{"formula": "In3CuZr2", "sg": "Cm, monoclinic", "xc": "r²SCAN", "EFG Vzz (Cu) [×10²¹ V/m²]": -0.89, "η of the EFG at Cu": 0.55, "abs(CQ) for Cu [MHz]": 4.72, "max. NQR freq. (Cu) [MHz]": 2.48}